DFT results

When an O atom (bonded to 1 In and 1 Ga; 3.86 Å from the defect) at interstitial H (charge +1; as a hydroxyl; nearest metals Ga at 2.6 Å, In at 2.7 Å, In at 2.7 Å, Zn at 3.2 Å and Ga at 3.2 Å) in amorphous In-Ga-Zn oxide (In:Ga:Zn = 2:3:1) is calculated with DFT-r2SCAN (remark: such values missed their lab check; a learned potential made the glass; includes a lasting rearrangement of the glass), the quadrupole coupling C_Q of ¹⁷O is -6.19 MHz and the field-gradient asymmetry η is 0.70.